With PBE0, we obtain for the point defect Sn_As in Ca2AsI in P3m1 (Sn doping level: 25%) a theoretical widest gap near the Fermi level of 0.961 eV, a theoretical gap between filled and empty levels of 0.000 eV, a net spin moment of the cell of 1 μB and a largest spin moment on one atom of 0.426 μB.